First-principles data

PW91 gives SnGeCSiO₈ (space group Imm2) (remark: doubtful) a hole mass (harmonic mean over directions) of 2.838 m_e.
PBE0 predicts that K₄IBr₂Cl (space group I4/mmm) has a calculated band gap of 5.8 eV.